First-principles data

(100)-oriented Ra2GeO4 surface (No. 139), 10.1-Å-thick slab; HISS; calculated bandgap: 2.83 eV
WMo9 (No. 123); r2SCAN+SOC; calculated bandgap: 0.00 eV
(100)-oriented RuCo2CuAl4 surface (No. 139), 3.9-Å-thick slab; HSE03; calculated bandgap: 0.00 eV
(001)-oriented Nb6Mo5Al surface (No. 71), 20.3-Å-thick slab; optPBE-vdW; calculated bandgap: 0.00 eV